compound & symmetry & theory & result \\
\hline
Y3ZnAl2 & P-3m1 & DFT-r2SCAN & occupation n_4d per Y atom 2.3; DOS-weighted average of E − EF over occupied Y 4d states -1.89 eV; occupation n_3d per Zn atom 9.9; DOS-weighted average of E − EF over occupied Zn 3d states -7.22 eV; occupation n_3p per Al atom 2.4; DOS-weighted average of E − EF over occupied Al 3p states -1.96 eV \\
C20H13ClS & P-1 & r2SCAN+rVV10 & VBM-referenced center of mass of the occupied Cl 3p partial DOS -4.01 eV \\